DFT results

At the DFT-r2SCAN level, Ti-site Sn at the (131) twin boundary in the C54 phase of TiSi2 (substituting for Ti 1.0 Å from the boundary plane, one solute atom per 0.73 nm², with a the shortest axis and c the longest) (remark: not checked against measurements) shows a bulk-to-segregation-site energy difference for the solute, substitutional in bulk TiSi2 as reference (negative = exothermic segregation) of -0.48 eV.